compound  case  method  remark  result
dissociation of adsorbed CH3OH to adsorbed CH3 and OH on the Mo(110) surface with N(CH3)2 preadsorbed at a coverage of 4.5 nm⁻²  cell cross-section 1.12 nm^2  RPBE//rev-vdW-DF2  the layer rearranges into a higher form than its reference, and a lower one may exist; only an estimate, as no saddle converged; the reactant is unbound in this method, so this means little  intrinsic activation energy of the surface step, from the adsorbed reactant 1.41 eV
elementary step CoH(PF3)4* → Co(PF3)4* + H* on the Si termination of CoSi2(111) at 5.4 nm⁻² Cl precoverage  cell cross-section 1.49 nm^2  r2SCAN+rVV10//rev-vdW-DF2  the same calculation in rev-vdW-DF2 missed its lab check on clean surfaces' barriers; only an estimate, as no saddle converged  intrinsic activation energy of the surface step, from the adsorbed reactant 1.10 eV; transition-state energy referenced to the vapor-phase reactant 0.25 eV; change in transition-state energy from the clean surface, with both energies relative to the gas -0.11 eV
reaction Zr(N(CH3)2)3(Cp)* → Zr(N(CH3)2)2(Cp)* + N(CH3)2* on Al-terminated D023-ZrAl3(110)  -  optB88-vdW//rev-vdW-DF2  the same calculation in rev-vdW-DF2 missed its lab check  intrinsic activation energy of the surface step, from the adsorbed reactant 0.19 eV; transition-state energy referenced to the vapor-phase reactant -1.54 eV
the reaction CH3OH* → CH3O* + H* on Ru(0001) precovered with 5.9 O per nm²  1.02 nm² cell  rev-vdW-DF2  this method missed its lab check on clean surfaces' barriers  intrinsic activation energy of the surface step, from the adsorbed reactant 1.02 eV; activation energy of the reverse reaction from the separately adsorbed products 0.85 eV; change in transition-state energy from the clean surface, with both energies relative to the gas 0.01 eV
BH2OC(CF3)(CHC(CF3)(O))* → BHOC(CF3)(CHC(CF3)(O))* + H* on Ir(100)  -  RPBE//rev-vdW-DF2  a lower, chelated state may have been missed; the reactant is unbound in this method, so this means little  intrinsic activation energy of the surface step, from the adsorbed reactant 0.02 eV
reaction Ni(acac)2* → Ni(CH3C(O)CHC(CH2)O)(acac)* + H* on Ni/Si-terminated NiSi(111) precovered with 3.9 CH3 per nm²  1.54 nm² cell, acac: acetylacetonate  rev-vdW-DF2  this method missed its lab check on clean surfaces' barriers  intrinsic activation energy of the surface step, from the adsorbed reactant 1.15 eV
Al(CH3CH(CH2)CH3)F_ads → Al(CH3CH(CH2)CH3)_ads + F_ads on Ni2Al3(10-11) (Al termination)  -  optB88-vdW//rev-vdW-DF2  the same calculation in rev-vdW-DF2 missed its lab check  intrinsic activation energy of the surface step, from the adsorbed reactant 0.28 eV
RhCl(CO)2* → RhCl(CO)* + CO* on Rh(211) precovered with 11.2 H atoms/nm²  cell cross-section 1.07 nm^2  r2SCAN+rVV10//rev-vdW-DF2  the same calculation in rev-vdW-DF2 missed its lab check on clean surfaces' barriers; the barrier may be too high, as the path starts above the reactants' lowest state; the slab's lower magnetic state isn't used  intrinsic activation energy of the surface step, from the adsorbed reactant 0.23 eV; change in transition-state energy from the clean surface, with both energies relative to the gas 0.88 eV
reaction Ni(dmap)2* → Ni(CH3N(CH3)CH2C(CH3)O)(dmap)* + H* on Al/Ni-terminated NiAl(110) precovered with 2.4 CH3 per nm²  1.64 nm² cell, dmap: 1-dimethylamino-2-propoxide  optB88-vdW//rev-vdW-DF2  the same calculation in rev-vdW-DF2 missed its lab check on clean surfaces' barriers  intrinsic activation energy of the surface step, from the adsorbed reactant 1.43 eV; change in transition-state energy from the clean surface, with both energies relative to the gas 0.18 eV
AlCl2I* → AlClI* + Cl* step on a η2-CuAl(001) slab with Al/Cu termination, Miller indices referred to axes b < c < a  -  optB88-vdW//rev-vdW-DF2  the same calculation in rev-vdW-DF2 missed its lab check; the saddle is mainly another motion than the bond's breaking  intrinsic activation energy of the surface step, from the adsorbed reactant 0.42 eV; transition-state energy referenced to the vapor-phase reactant -1.97 eV
CCHCHC(O)CCHCHC* dissociation into CCHCHCCO* and CHCHC* on Pt(111)  -  optB88-vdW//rev-vdW-DF2  the same calculation in rev-vdW-DF2 missed its lab check  intrinsic activation energy of the surface step, from the adsorbed reactant 1.05 eV
dissociation of adsorbed Hf(NH2)F2 into adsorbed Hf(NH)F2 and H on the Hf/N-terminated HfN(100) surface  -  optB88-vdW//rev-vdW-DF2  the same calculation in rev-vdW-DF2 missed its lab check; the barrier may be too low, as DFT didn't follow the whole path  intrinsic activation energy of the surface step, from the adsorbed reactant 0.83 eV
surface reaction CH3CHCHC_ads → CH2CHCHC_ads + H_ads on C54-type TiSi2(131) terminated by both Si and Ti atoms (axis convention a < b < c)  -  r2SCAN+rVV10//rev-vdW-DF2  the same calculation in rev-vdW-DF2 missed its lab check  intrinsic activation energy of the surface step, from the adsorbed reactant 0.68 eV
loss of the CH3CH(CH3)NCHCHNC(CH3)CH3 ligand from Ni(CH3CH(CH3)NCHCHNC(CH3)CH3)* to the Ni(111) surface, leaving Ni*  -  RPBE//rev-vdW-DF2  DFT didn't follow the whole path  intrinsic activation energy of the surface step, from the adsorbed reactant 1.11 eV
the reaction Cu(P(CH3)3)(Cp)* → Cu(Cp)* + P(CH3)3* on Al-terminated θ-CuAl2(001) precovered with 15.9 Al per nm²  1.83 nm² cell  rev-vdW-DF2  this method missed its lab check on clean surfaces' barriers; an adsorbed state may be short-lived  intrinsic activation energy of the surface step, from the adsorbed reactant 0.45 eV
the reaction Al(CH3)2Cl* → Al(CH3)2* + Cl* on Al/Rh-terminated RhAl(110) precovered with 15.8 Al per nm²  1.01 nm² cell  rev-vdW-DF2  this method missed its lab check on clean surfaces' barriers; the surface itself rearranges  intrinsic activation energy of the surface step, from the adsorbed reactant 0.27 eV; transition-state energy referenced to the vapor-phase reactant -1.05 eV; change in transition-state energy from the clean surface, with both energies relative to the gas 0.49 eV
reaction SiH3CH3* → CH3* + SiH3* on Si-terminated IrSi(011) (axes b < a < c) precovered with 7.6 Si per nm²  cell cross-section 1.57 nm^2  rev-vdW-DF2  this method missed its lab check on clean surfaces' barriers; the surface itself rearranges  intrinsic activation energy of the surface step, from the adsorbed reactant 1.54 eV; activation energy of the reverse reaction from the separately adsorbed products 2.40 eV; transition-state energy referenced to the vapor-phase reactant 1.15 eV
the reaction Ru(dmbd)(CO)* → Ru(CO)* + dmbd* on Al/Ru-terminated RuAl(110)  dmbd: 2,3-dimethylbutadiene  rev-vdW-DF2  this method missed its lab check; close to its periodic image, so may depend on the cell's size  intrinsic activation energy of the surface step, from the adsorbed reactant 1.00 eV
reaction MoH* → Mo* + H* on Mo/Si-terminated tetragonal MoSi2(110)  -  rev-vdW-DF2  this method missed its lab check  intrinsic activation energy of the surface step, from the adsorbed reactant 0.32 eV
reaction RhCl(CO)2* → RhCl(CO)* + CO* on Si-terminated MnP-type RhSi(011) (axes b < a < c) precovered with 20.2 Rh per nm²  cell cross-section 1.58 nm^2  optB88-vdW//rev-vdW-DF2  the same calculation in rev-vdW-DF2 missed its lab check on clean surfaces' barriers; the surface itself rearranges; an adsorbed state may be short-lived; it may split as it lands  intrinsic activation energy of the surface step, from the adsorbed reactant 0.16 eV
the reaction Si3H8* → SiH3SiH2SiH2* + H* on Ni-terminated δ-Ni2Si(100) (axes b < a < c) precovered with 5.7 CO per nm²  1.05 nm² cell  rev-vdW-DF2  this method missed its lab check on clean surfaces' barriers; the layer rearranges into a higher form than its reference, and a lower one may exist; it may split as it lands  intrinsic activation energy of the surface step, from the adsorbed reactant 0.05 eV
SiCl4* → SiCl3* + Cl* on the Si-terminated NiSi2(111) surface with 5.2 CH2CHCH2/nm² preadsorbed  cell cross-section 1.15 nm^2  rev-vdW-DF2  this method missed its lab check on clean surfaces' barriers; the surface itself rearranges; the layer has a lower arrangement that the search missed; the search may have missed a lower arrangement of the layer; the barrier may be too low, as DFT didn't follow the whole path  intrinsic activation energy of the surface step, from the adsorbed reactant 2.19 eV
CoH(PF3)4* → CoH(PF3)3* + PF3* on the (100) face of CoSi, Co/Si-terminated, with 5.1 CH3 nm⁻² preadsorbed  cell cross-section 1.56 nm^2  rev-vdW-DF2  this method missed its lab check on clean surfaces' barriers; it may split as it lands; only an estimate, as no saddle converged  intrinsic activation energy of the surface step, from the adsorbed reactant 1.31 eV
cyclo[C(CH3)(SiI2)CHCHCHCH]* dissociation to cyclo[C(CH3)(SiI)CHCHCHCH]* + I* over the Sc/Si-terminated (010) surface of ScSi (indexed with c < a < b)  -  r2SCAN+rVV10//rev-vdW-DF2  the same calculation in rev-vdW-DF2 missed its lab check; a pose with a barely broken bond is lower; further bonds break past the saddle  intrinsic activation energy of the surface step, from the adsorbed reactant 0.23 eV